| Crystal | Space group | Method | Result |
|---|---|---|---|
| orthorhombic MgZnAl4 | Pmmm, #47 | r2SCAN | mean Bader atomic volume of magnesium 6.3 Å^3; mean Bader atomic volume of zinc 17.5 Å^3; mean Bader atomic volume of aluminum 19.2 Å^3 |
| orthorhombic UW3O11 | Pmma, #51 | r2SCAN+U | formation energy per atom -2.46 eV per atom |